With r2SCAN with HSE06 band edges, we obtain for substitutional Ni on the Li site in rhombohedral TaLi7O6 [R3] (Wyckoff 9b, (x, y, z) = (0.02, 0.73, 0.56)) an E(2+/3+) - E_VBM of 0.31 eV. With HSE06 hybrid DFT, we obtain for Cl on S's site in InS [Pnnm] (remark: further charges may be stable) an E(-/+) - E_VBM of 2.10 eV and an E_CBM - E(-/+) of 0.10 eV. With HSE06 hybrid DFT, we obtain for substitutional Bi on the Al site in glassy Al0.4O0.6 (averaged over sites) (remark: this method failed its lab check; a learned potential made the glass) an E(+/2+) - E_VBM of 0.88 eV and an E_CBM - E(+/2+) of 4.58 eV. Calculations on O on P's site in ZnIn2SnP4 [I-42m] with HSE06 hybrid DFT yield an E(-/+) - E_VBM of 1.05 eV and an E_CBM - E(-/+) of 0.41 eV. Calculations on F on Te's site in CuHg2AlTe4 [Pmn21] (site 2a at 0 0.14 0.65) with HSE06 hybrid DFT yield an E(-/+) - E_VBM of 0.63 eV and an E_CBM - E(-/+) of 0.38 eV. With HSE06 hybrid DFT, we obtain for an O vacancy next to an Al vacancy in rhombohedral AlLaO3 (remark: the host may rearrange around v_Al–v_O(+1); a level of v_Al–v_O may be missing) an E(-/+) - E_VBM of 1.05 eV and an E_CBM - E(-/+) of 4.41 eV. With DD-RSH-CAM, we obtain for substitutional N on the O site in trigonal BiBaSbO6 [P-31c] an E(-/+) - E_VBM of 3.41 eV and an E_CBM - E(-/+) of 1.53 eV. With HSE06 hybrid DFT, we obtain for a H interstitial in half-Heusler BiPdLa (remark: further charges may be stable) an E(-/+) - E_VBM of 0.04 eV and an E_CBM - E(-/+) of 0.43 eV. With HSE06 hybrid DFT, we obtain for a B self-interstitial in rhombohedral Al4B6O15 [R3] (remark: further charges may be stable) an E(+/3+) - E_VBM of 2.78 eV, an E(0/+) - E_VBM of 3.82 eV and an E_CBM - E(0/+) of 3.94 eV. Calculations on a Mg self-interstitial in tetragonal BeMgSe2 [I-42d] with r2SCAN with HSE06 band edges (remark: further charges may be stable) yield an E(0/2+) - E_VBM of 2.41 eV and an E_CBM - E(0/2+) of 1.23 eV. Calculations on a Si self-interstitial in orthorhombic MgSrSi [Pnma] with HSE06 hybrid DFT (remark: further charges may be stable) yield an E(0/2+) - E_VBM of 0.13 eV and an E_CBM - E(0/2+) of 0.22 eV. With r2SCAN+rVV10 with HSE06 band edges, we obtain for a Ga vacancy in orthorhombic GaInS3 [Cmc2_1] (remark: further charges may be stable) an E(2-/-) - E_VBM of 1.73 eV and an E_CBM - E(2-/-) of 1.04 eV.